First-principles data

Zn3BeSeTe3 (Cm) was studied in HSE06, where its calculated band gap equals 1.98 eV.

AlCr4GeC2 (P-6m2) was studied in r2SCAN, where its volume equals 11.0 Å³/atom.

A film with its surfaces parallel to the (10-10) planes of Nb6CN2 (about 9 Å thick (on the ordered crystal's own axes), with Ti for the outermost Nb) was studied in r2SCAN, where its density of states within about 0.2 eV of the Fermi level equals 0.447 states/eV per atom.

Within r2SCAN, a neutral Se vacancy (6-fold site) in CaY6Se8 (Fm-3m) (60-atom cell) is found to have a mean outward shift of the defect site's first shell of neighbours of 0.003 Å and a largest shift of a host atom of 0.031 Å.

Within HSE03, the (11-20) surface of Al5P2Sb3 (R3m) (6.2 Å film) (remark: doubtful: it includes the strain energy of another functional's geometry) is found to have a surface energy of 0.66 J/m2.

Nb2TiGe2 (P4/mbm) was studied in r2SCAN, where its density of states within about 0.2 eV of the Fermi level equals 0.310 states/eV per atom.

Lead on the niobium site (Pb_Nb) in D022 Pd3Nb (I4/mmm) (1 in 9) was studied in r2SCAN+SOC, where its density of states within about 0.4 eV of the Fermi level equals 0.465 states/eV per atom.

Within MS0, arsenic on the sulfur site (As_S) in Zn4SSe2Te (R3m) (1 in 4) is found to have a calculated widest gap near the Fermi level of 1.160 eV and a calculated gap between filled and empty levels of 0.000 eV.